First-principles data

We ran GAM on the (010) surface of CaIrIn2 [Cmcm] (10.4 Å film) and found that its theoretical band gap is 0.0 eV.

When TaNbC [Pmc21] is calculated with AM05, the density of states within about 0.4 eV of the Fermi level is 0.351 states/eV per atom.

When TiIr2 [#65] is calculated with SCAN+rVV10, the theoretical band gap is 0.0 eV.

When a (110) slab of TiRu2Si (about 15 Å thick, with Sn for the outermost Si) is calculated with r²SCAN, the density of states within about 0.2 eV of the Fermi level is 0.342 states/eV per atom.

When Pd substituting for Pt (4-fold site) in Ca2Pt3AlSi4 [C222] (1 in 9) is calculated with GGA-PBEsol, the substitution energy is 0.3 eV.

We ran LDA on S-site Bi (Bi_S) (site 1 of 2) in Cd5S3Se2 [#71] (1 in 9) (remark: doubtful: it includes the strain energy of another functional's geometry) and found that its substitution energy is 2.5 eV.

We ran PET-OMat-S+D3(BJ) (machine-learned potential) on Na2SrCoO4 [#82] and found that its volume is 13 Å³ per atom.

We ran HSE06+D3(BJ) on As substituting for Se (site 1 of 4) in HfSeTe [P3m1] (1 in 16) and found that its density of states within about 0.4 eV of the Fermi level is 0.130 states/eV per atom.

We ran GGA-PBEsol on a neutral Te vacancy (next to 1 Cr and 3 Cu) in BaCuCrTe3 [P21/m] (24-atom cell) and found that its net spin moment of the cell is 12 μB and its largest spin moment on one atom is 3.111 μB.

We ran PET-MAD-S 1.6 (machine-learned potential) on GaAl4P2As3 [#119] and found that its shear modulus (Hill average) is 43.02 GPa, its Young's modulus (Hill average) is 107.5 GPa, its elastic constant C11 is 137.7 GPa, its elastic constant C12 is 24.72 GPa, its elastic constant C13 is 52.43 GPa and its elastic constant C33 is 110.7 GPa.

When Pd4Ni2Ge2Si [#38] is calculated with r²SCAN, the theoretical band gap is 0.0 eV.

When a neutral H-site vacancy (V_H) in PH4Br (phosphonium bromide) [#129] (48-atom cell, from the pure elements) is calculated with rVV10, the formation energy is 1.4 eV.

When C-site P (P_C) in LaCo3CuC [#191] (1 in 6) is calculated with r²SCAN+SOC, the substitution energy is -1.0 eV.

When Ni-site Fe (Fe_Ni) in Ni2Mn3O8 [#12] (1 in 8) is calculated with r²SCAN, the substitution energy is -0.6 eV.

We ran r²SCAN+D3(BJ) on MgBi2Te4 [R-3m] and found that its lattice constant a is 4.343 Å and its lattice constant c is 41.69 Å.

When a neutral Hg vacancy (site 1 of 2) in Cd2HgSeTe2 [P3m1] (36-atom cell, from the pure elements) is calculated with GGA-PBEsol, the formation energy is 1.6 eV.

When CsRhSe2 [#160] is calculated with MS-PBEl, the electron effective mass is 0.42 electron masses.

When a neutral Se-site vacancy (V_Se) (site 2 of 6) in RaGa2SiSe6 [#1] (30-atom cell, from the pure elements) is calculated with TM (remark: doubtful: it includes the strain energy of another functional's geometry), the formation energy is 2.5 eV.

When PtZn4Ag4 [#8] is calculated with vdW-DF3-opt2 (remark: doubtful: it includes the strain energy of another functional's geometry), the energy of mixing from PtZn8 and PtAg8 in the I4/mmm structure is -50.59 meV/atom.

When the (001) facet of B19 VPt [#51] (14.2 Å film) is calculated with GGA-PBEsol, the density of states within about 0.2 eV of the Fermi level is 1.149 states/eV per atom.

We ran HSE on Pb3SSeTe [C2/m] and found that its shortest distance between two atoms is 2.889 Å.

We ran r²SCAN on the (100) facet of CdHg4S2Se3 [#44] (4.3 Å film) and found that its mean distance to the nearest neighbour is 2.533 Å, its distance between the film's outermost nuclei is 2.994 Å and its shortest distance between two atoms is 2.470 Å.

When Rh3CoAl4 [P4/mmm] is calculated with r²SCAN, the density of states within about 0.4 eV of the Fermi level is 0.246 states/eV per atom, the spin polarisation near the Fermi level is 23.83 % and the largest spin moment on one atom is 0.701 μB.

When the (100) surface of Ta3Ge2 [P4/mbm] (3.4 Å film) is calculated with r²SCAN+SOC, the surface energy is 2.4 J/m².